DFT results

According to HSE12, the (010) surface of SrYAuSe3 [P21/m] (6.1 Å film) has an ionisation energy of 5.1 eV.
According to PET-OMat-S (machine-learned potential), HfTa$_{3}$C$_{2}$As$_{2}$ [No. 156] has a ΔH$_{f}$ of -0.7 eV per atom.
At the HSEsol+SOC level, a (100)-oriented surface of ScPtAg [No. 129] (8.7 Å thick film) (remark: doubtful: it includes the strain energy of another functional's geometry) shows a surface formation energy of 1.7 J m⁻².
At the r2SCAN+D3(BJ) level, an atomically thin sheet of ZrTi$_{2}$Se$_{6}$ [No. 12] (1 layer thick) shows an average nearest-neighbor distance of 2.566 Å, a thickness between the outermost atoms of 3.143 Å, a length of lattice vector a of 3.637 Å and a length of lattice vector b of 18.86 Å.
At the r²SCAN level, W incorporated on the Si sublattice in TaSi$_{2}$ [No. 153] (1 in every 18 substituted) shows a length of lattice vector a of 4.779 Å, a cell length c of 6.652 Å, an average nearest-neighbor distance at the 14-coordinate dopant site of 2.860 Å and a ΔV$_{atom}$/V$_{atom}$ of 1.458 %.
At the PBEsol level, a neutral Rb vacancy in RbBi2 [Fd-3m] (24-atom cell) shows an average displacement of first-nearest-neighbor atoms away from the defect site of -0.023 Å and a maximum displacement of a host atom from its unrelaxed position of 0.154 Å.
At the HSE06 level, the (001) surface of KLiCu2Br4 [I222] (8.3 Å film) shows an ionisation energy of 6.4 eV.
At the PBEsol level, a (001)-oriented surface of RhPtPd$_{4}$ [No. 12] (12.6 Å thick film) shows an E$_{vac}$ − E$_{F}$ of 5.0 eV.
According to PBEsol, a (100)-oriented surface of HfZrAg [No. 107] (6.4 Å thick film) has a DOS within ~0.2 eV of E$_{F}$ of 1.264 states/eV per atom.
At the HSE06 level, Sr$_{2}$In$_{3}$ [No. 12] shows a DOS within ~0.4 eV of E$_{F}$ of 0.597 states/eV per atom.
At the HISS+SOC level, wolframite-type GaNbO$_{4}$ shows a computed smallest valence-to-conduction band gap at the same k-point of 5.754 eV.
According to HISS, a (100)-oriented surface of YCuBC [No. 129] (8.9 Å thick film) (remark: doubtful: it includes the strain energy of another functional's geometry) has a surface formation energy of 2.1 J m⁻².
At the PET-OMAD-S (machine-learned potential) level, LiCuHPS$_{4}$ [No. 1] (remark: doubtful: the cell and its end members may not have kept one structure) shows a mixing energy relative to Cu$_{2}$HPS$_{4}$ and Li$_{2}$HPS$_{4}$ in the P1 structure of 1.144 meV atom⁻¹.
According to r²SCAN, a (10-10)-oriented surface of La$_{3}$RhIn$_{3}$Sn$_{2}$ [No. 189] (6.6 Å thick film) has a surface formation energy of 0.8 J m⁻².
At the rVV10 level, As incorporated on the Se sublattice in AlSeI [No. 12] (1 in every 12 substituted) shows a computed largest energy gap near the Fermi level of 1.752 eV and a computed highest occupied to lowest unoccupied eigenvalue gap of 0.000 eV.
At the r2SCAN+rVV10 level, NiI$_{3}$ [No. 148] shows an atomic volume of 32 Å^3/atom.